vdW-DF-C09 gives Bi1 Hf1 K1 La1 O6 (F-43m, no. 216) a theoretical band gap of 0.0 eV.

PBE+D3(BJ) gives ordered In$_{0.75}$Ga$_{0.25}$Se (P3m1, no. 156) (-1% [11-20] uniaxial strain) a lattice constant a of 3.961 Å, a unit-cell parameter c of 16.63 Å, a ρ$_{calc}$ of 5.400 g cm⁻³, a mean distance to the closest neighbouring atom of 2.611 Å, a shortest center-to-vertex distance in the In coordination polyhedron of 2.626 Å and a longest In bond length in the first coordination shell of 2.788 Å.

PBEsol gives Al2 As3 Ga1 In1 P1 (Pm, no. 6) (biaxially strained by +1.5% in the (001) plane, cell otherwise fixed) a theoretical band gap of 0.9 eV.

r2SCAN+rVV10 gives PbIn2S2Te2 (R3m) an electronic density of states near the Fermi level (within about 0.2 eV) of 0.573 states/eV per atom.